WC run on B2 RhGa(110), 4.2 Å film finished: density of states within about 0.2 eV of the Fermi energy = 0.703 states/eV per atom
r2SCAN meta-GGA run on hexagonal Ti3Ir2In3(10-10) [P-62m], 6.3 Å film finished: density of states within about 0.2 eV of the Fermi energy = 0.748 states/eV per atom
DFT-LDA run on hexagonal Y2Ni2Te(11-20) [P-6m2], 6.0 Å film finished: density of states within about 0.2 eV of the Fermi energy = 0.667 states/eV per atom
r²SCAN+rVV10+SOC run on hexagonal HfV6Sn6(10-11) [P6/mmm], 12.4 Å film finished: density of states within about 0.2 eV of the Fermi energy = 0.599 states/eV per atom
r2SCAN meta-GGA run on NiFe, (110) surface slab, about 10 Å thick ({110} on the underlying cubic axes), with Mn for the outermost Fe finished: density of states within about 0.2 eV of the Fermi energy = 0.562 states/eV per atom, spin polarisation in the vicinity of the Fermi level = -55.88 %, maximum atom-resolved spin moment = 4.095 μ_B
r2SCAN meta-GGA run on orthorhombic Nb8Ge(010) [Fmmm], 9.7 Å film finished: density of states within about 0.2 eV of the Fermi energy = 0.987 states/eV per atom
HISS+SOC run on tetragonal ZrTiZnGa(100) [I-4m2], 6.2 Å film finished: density of states within about 0.2 eV of the Fermi energy = 0.502 states/eV per atom
r2SCAN meta-GGA run on tetragonal Sc5RuAu4(110) [P4/mmm], 9.3 Å film finished: density of states within about 0.2 eV of the Fermi energy = 0.716 states/eV per atom
MS1 run on TiCoNi2Al2, (010) surface slab, about 12 Å thick (on the ordered crystal's own axes) finished: density of states within about 0.2 eV of the Fermi energy = 0.480 states/eV per atom
HISS run on cubic V3W(110) [Fm-3m], 8.5 Å film finished: density of states within about 0.2 eV of the Fermi energy = 0.811 states/eV per atom
HSE12 run on orthorhombic Pd3Bi(100) [Pmma], 11.7 Å film finished: density of states within about 0.2 eV of the Fermi energy = 0.348 states/eV per atom
N12 run on Mg2Zn2Al [P4/mbm], (100) surface, 6.6 Å film (remark: doubtful) finished: density of states within about 0.2 eV of the Fermi energy = 0.482 states/eV per atom
HSE12 run on FeRh2Ge, (100) surface slab, about 8 Å thick (on the ordered crystal's own axes), with Ru for the outermost Fe finished: density of states within about 0.2 eV of the Fermi energy = 0.367 states/eV per atom, spin polarisation in the vicinity of the Fermi level = -1.20 %, maximum atom-resolved spin moment = 3.661 μ_B
r2SCAN meta-GGA run on tetragonal TiNi3Zn2 [P4/mmm] finished: density of states within about 0.2 eV of the Fermi energy = 0.620 states/eV per atom
HLE17 run on tetragonal HfCu2Si2(100) [I4/mmm], 7.4 Å film finished: density of states within about 0.2 eV of the Fermi energy = 0.583 states/eV per atom
r2SCAN meta-GGA run on tetragonal YFePdSi2(100) [I-4m2], 7.9 Å film finished: density of states within about 0.2 eV of the Fermi energy = 0.665 states/eV per atom, spin polarisation in the vicinity of the Fermi level = -18.38 %, maximum atom-resolved spin moment = 2.092 μ_B
mTASK run on rhombohedral Sn2Se3 [R-3m] finished: density of states within about 0.2 eV of the Fermi energy = 0.280 states/eV per atom
r2SCAN meta-GGA run on hexagonal La3FeGa3Ge2(10-10) [P-62m], 18.5 Å film finished: density of states within about 0.2 eV of the Fermi energy = 0.308 states/eV per atom
r²SCAN+SOC run on hexagonal Ti4C2AsP(11-20) [P-6m2], 7.8 Å film finished: density of states within about 0.2 eV of the Fermi energy = 0.394 states/eV per atom
r²SCAN+SOC run on monoclinic Ba4Sr3Ca2 [C2/m] finished: density of states within about 0.2 eV of the Fermi energy = 1.413 states/eV per atom
rev-vdW-DF2 run on HfPtPd2 [I4/mmm], (100) surface, 5.9 Å film finished: density of states within about 0.2 eV of the Fermi energy = 0.524 states/eV per atom
vdW-DF3-opt1 run on tetragonal HfVGe [P4/nmm] finished: density of states within about 0.2 eV of the Fermi energy = 0.421 states/eV per atom
DFT-LDA run on tetragonal TiTa(001) [P4/nmm], 12.9 Å film finished: density of states within about 0.2 eV of the Fermi energy = 1.637 states/eV per atom
SOGGA run on ScHfAg, (001) surface slab, about 12 Å thick ({001} on the underlying tetragonal axes), with Li for the outermost Sc finished: density of states within about 0.2 eV of the Fermi energy = 0.983 states/eV per atom
DFT (PBEsol) run on PdAuAg, (100) surface slab, about 9 Å thick (on the ordered crystal's own axes) finished: density of states within about 0.2 eV of the Fermi energy = 0.369 states/eV per atom
HSE06 hybrid DFT run on ZrTi3Nb3, (001) surface slab, about 15 Å thick (on the ordered crystal's own axes), with Ta for the outermost Zr finished: density of states within about 0.2 eV of the Fermi energy = 0.992 states/eV per atom
BEEF-vdW run on tetragonal Y4Ga2O(100) [I4/mmm], 4.5 Å film finished: density of states within about 0.2 eV of the Fermi energy = 0.600 states/eV per atom
r²SCAN+D3(BJ) run on Y4SeS2 [R-3m] finished: density of states within about 0.2 eV of the Fermi energy = 0.481 states/eV per atom
sX-LDA run on IrRhAl2 [Fm-3m] finished: density of states within about 0.2 eV of the Fermi energy = 0.246 states/eV per atom, average Fermi velocity = 6.120 10⁵ m/s
r2SCAN meta-GGA run on tetragonal Ti4TaAl5 [P4/mmm] finished: density of states within about 0.2 eV of the Fermi energy = 0.721 states/eV per atom
r²SCAN+SOC run on tetragonal Nb3Au [P4/mmm] finished: density of states within about 0.2 eV of the Fermi energy = 0.881 states/eV per atom, average Fermi velocity = 3.701 10⁵ m/s
DFT-LDA run on cubic TaRuCoZn [F-43m] finished: density of states within about 0.2 eV of the Fermi energy = 0.176 states/eV per atom, average Fermi velocity = 3.658 10⁵ m/s